Nb1 O4 Ti1 (001) surface (space group P2₁/c), film thickness 7.6 Å | PBE | DOS within ~0.2 eV of E_F 0.375 states/eV per atom | spin polarization near E_F 75.65 %
SnHfO3 (space group R-3), sheet, 2 layers | HSE06@PBE | EA 2.2 eV
Cd3 Mg2 O6 Zn1 (space group Cm) | r²SCAN | volume 14 Å³/atom
H2 Hf1 Ti1 (space group Pm) | vdW-DF-cx | formation energy from the elements -0.4 eV/atom
Se1 Sn1, (110)-cut slab, about 11 Å thick, with tellurium in place of the outermost selenium | LDA (remark: doubtful: the k-mesh, or the interpolation on it, may be too coarse) | WF 4.6 eV
Ti2Mo2CN (space group Imm2), (100) surface, 8.4 Å film | PBEsol | average nearest-neighbor distance ⟨d_NN⟩ 2.018 angstrom | z_max − z_min of the slab's atomic positions 6.606 angstrom | shortest nearest-neighbor distance 1.940 angstrom
Ag1 Ca1 P1 (101̄0) surface (space group P6̄2m), film thickness 6.1 Å | PBE | average nearest-neighbor distance ⟨d_NN⟩ 2.687 angstrom | z_max − z_min of the slab's atomic positions 4.931 angstrom | shortest nearest-neighbor distance 2.573 angstrom
TiSnTe4 (space group P3m1), V substituting for Ti, 1 in 4 | PBE+D3(BJ) | DOS within ~0.4 eV of E_F 0.627 states/eV per atom | spin polarization near E_F 18.34 % | net μ_spin per cell 1.979 μ_B | max. atomic spin moment m_s 1.716 μ_B
Ni2GaSb (space group Pmn21), (100) surface, 7.3 Å film | PBE | WF 4.5 eV
alpha-NaAlO₂ (112̄0) surface, film thickness 5.7 Å | PBEsol | average nearest-neighbor distance ⟨d_NN⟩ 1.931 angstrom | z_max − z_min of the slab's atomic positions 5.341 angstrom | shortest nearest-neighbor distance 1.775 angstrom
FeAs2 (space group Pnnm), (010) surface, 11.7 Å film | PET-OMat-S+D3(BJ) (machine-learned potential) | γ_surf 1.8 J m⁻²
Ag3 Zn1, (111)-cut slab, around 9 Å in thickness | PBEsol | unit-cell parameter a 5.656 angstrom | average nearest-neighbor distance ⟨d_NN⟩ 2.805 angstrom | vertical distance between the top and bottom atoms 6.926 angstrom
Ru2GeSi (space group P21), (001) surface, 14.5 Å film | PBE | γ_surf 2.1 J m⁻²
orthorhombic tridymite (SiO₂) (space group C222₁), (110)-oriented surface, film thickness 4.4 Å | PBE+D3 | γ_surf 0.6 J m⁻²; vs measured: SiO2 (phase not stated): mean surface energy = 0.287 J/m² (surface free energy in vacuo)
TaNbSe2Te2 (space group Cm), sheet, 1 layer | LDA | DOS within ~0.2 eV of E_F 0.857 states/eV per atom
TiVO4 (space group I-4m2) | PBE | unit-cell parameter a 3.767 angstrom | c-axis lattice parameter 9.566 angstrom | density 3.984 g/cc | average nearest-neighbor distance ⟨d_NN⟩ 1.927 angstrom | shortest nearest-neighbor distance 1.919 angstrom
Al1 As4 Ga3 (space group P4̄m2), iron at the gallium position (FeGa) (site 2 of 2), +1% biaxial strain in the (001) plane, 1/12 doping | r2SCAN+rVV10 | net μ_spin per cell 5 μ_B | max. atomic spin moment m_s 3.425 μ_B
Cd1 O4 Pb1 Zn1 (space group Pmma) | PBE | bulk modulus B_0 115 GPa
zinc-blende CdTe (110) surface (space group F4̄3m), film thickness 13.8 Å | r²SCAN | computed smallest valence-to-conduction band gap at the same k-point 1.724 eV; vs measured: bulk CdTe (F-43m): band gap = 1.45 eV (bulk)
Cd1 Cu1 Ge1 (010) surface (space group Ima2), film thickness 12.7 Å | PBE | WF 4.2 eV
Al1 B1 N2 (space group P4̄m2) | PBE (remark: doubtful: it includes the strain energy of another functional's geometry) | ΔE_mix vs. F4̄3m BN and F4̄3m AlN 336.2 meV atom⁻¹
C6 Si5 Sn1 (space group P3m1), neutral interstitial hydrogen (Hᵢ), pure-element reservoirs, 48-atom supercell | PBEsol (remark: doubtful: it includes the strain energy of another functional's geometry) | E_f 1.7 eV
Co2 Nb2 Pb1 Sn1 (space group P4̄m2) | PBEsol | density 10.01 g/cc | average nearest-neighbor distance ⟨d_NN⟩ 2.563 angstrom | average nearest-neighbor distance around Sn (CN = 4) 2.551 angstrom | average nearest-neighbor distance around Pb (CN = 4) 2.588 angstrom
Pb2 S1 Se1 (space group Pmn2₁) | PBEsol | minimum optical phonon frequency ω_min at the Γ point (imaginary modes negative) 19.10 cm-1